Calculations on In4SiP (space group P-3m1, No. 164) (wavelength: 532, thickness: 10) with PBEsol, from the optical spectrum yield an intraband plasma frequency of 6.25 eV.
With r2SCAN, from the optical spectrum, we obtain for Nb4B7 (space group P-6m2, No. 187) an intraband plasma frequency of 4.63 eV.
With PBE, from the optical spectrum, we obtain for CaPt2Ga2 (space group I4/mmm, No. 139) (wavelength: 633, thickness: 10) an intraband plasma frequency of 5.89 eV.
Calculations on Y4Ni2Zn3 (space group P2/m, No. 10) with r2SCAN, from the optical spectrum yield an intraband plasma frequency of 3.56 eV.
With r2SCAN+rVV10, from the optical spectrum, we obtain for Cd6As (space group P4/mmm, No. 123) an intraband plasma frequency of 6.87 eV.
Calculations on SrPtP (space group P-6m2, No. 187) (wavelength: 633, thickness: 10) with r2SCAN, from the optical spectrum yield an intraband plasma frequency of 5.11 eV.
Calculations on Li2PtH2 (space group Immm, No. 71) (wavelength: 633, thickness: 10) with r2SCAN, from the optical spectrum yield an intraband plasma frequency of 4.42 eV.
Calculations on WNiP2 (space group P63/mmc, No. 194) with r2SCAN, from the optical spectrum yield an intraband plasma frequency of 3.49 eV.
Calculations on Zr2CSb (space group P63/mmc, No. 194) with r2SCAN, from the optical spectrum yield an intraband plasma frequency of 4.83 eV.
With r2SCAN, from the optical spectrum, we obtain for ZrPtGa (space group F-43m) an intraband plasma frequency of 2.62 eV.
Calculations on KMg2InP (space group P4/nmm, No. 129) with r2SCAN+rVV10, from the optical spectrum yield an intraband plasma frequency of 3.76 eV.
With PBEsol, from the optical spectrum, we obtain for Pt2Ge (space group I4/mmm) (wavelength: 800, thickness: 10) an intraband plasma frequency of 7.05 eV.
With r2SCAN, from the optical spectrum, we obtain for Heusler LuNi2Sn (space group Fm-3m, No. 225) an intraband plasma frequency of 4.06 eV.
With PBEsol, from the optical spectrum, we obtain for BaGaAl3 (space group I4mm) (wavelength: 250, thickness: 10) an intraband plasma frequency of 3.71 eV.
Calculations on SrGaAl (space group P63/mmc, No. 194) with r2SCAN, from the optical spectrum yield an intraband plasma frequency of 3.48 eV.
With r2SCAN+rVV10, from the optical spectrum, we obtain for ThSi2-type barium digermanide an intraband plasma frequency of 2.81 eV.